Calculated properties

At the LAK level, FePtNi2 (Pmmm) shows an electronic density of states near the Fermi level (within about 0.2 eV) of 0.661 states/eV per atom, a mean carrier speed at the Fermi energy of 3.746 10⁵ m/s, a spin polarization near E_F of -61.12 % and a maximum local spin moment of 3.255 μ_B.
According to rev-vdW-DF2, TiReS4 (#187) has an electronic density of states near the Fermi level (within about 0.2 eV) of 0.720 states/eV per atom.
At the WC level, Nb2CSb (P63/mmc) (on the lattice of Nb2CAs) shows an electronic density of states near the Fermi level (within about 0.2 eV) of 0.367 states/eV per atom.
At the DFT (PBE) level, Pt3Zn3Ge2 (#6) (-0.8% (001) biaxial strain) shows an electronic density of states near the Fermi level (within about 0.2 eV) of 0.312 states/eV per atom.
At the DFT (PBE) level, ZrTiMoN3 (P3m1) shows an electronic density of states near the Fermi level (within about 0.2 eV) of 0.543 states/eV per atom.
According to DFT-LDA, HfTa2MoC4 (R3m) has an electronic density of states near the Fermi level (within about 0.2 eV) of 0.308 states/eV per atom.
At the RPBE level, Ga4Sn3Pb (#121) (remark: doubtful) shows an electronic density of states near the Fermi level (within about 0.2 eV) of 0.490 states/eV per atom.
At the PBE+rVV10L level, NbC (P-6m2) (on the lattice of WC) shows an electronic density of states near the Fermi level (within about 0.2 eV) of 0.685 states/eV per atom and a mean carrier speed at the Fermi energy of 4.307 10⁵ m/s.
At the r2SCAN meta-GGA level, HfCrC2 (#166) shows an electronic density of states near the Fermi level (within about 0.2 eV) of 0.424 states/eV per atom, a mean carrier speed at the Fermi energy of 3.710 10⁵ m/s, a spin polarization near E_F of 72.81 % and a maximum local spin moment of 2.116 μ_B.
According to DFT (PBE), PtAgCu2 (#10) (+1% (001) biaxial strain) has an electronic density of states near the Fermi level (within about 0.2 eV) of 0.332 states/eV per atom and a mean carrier speed at the Fermi energy of 7.525 10⁵ m/s.
According to DFT (PBE), Al3AgSn (#8) (pressure: 10 GPa) has an electronic density of states near the Fermi level (within about 0.2 eV) of 0.362 states/eV per atom.
At the DFT-LDA level, NbWS3Se (#156) shows an electronic density of states near the Fermi level (within about 0.2 eV) of 0.449 states/eV per atom.